First-principles data

## RhCp(CO)2 adsorbed on Rh(111) precovered with 1.3 (Cp) per nm², 1.57 nm² cell
RPBE//rev-vdW-DF2 results
remark: the same calculation in rev-vdW-DF2 missed its lab check on clean surfaces; it may split as it lands
E_ads (negative if bound): -1.32 eV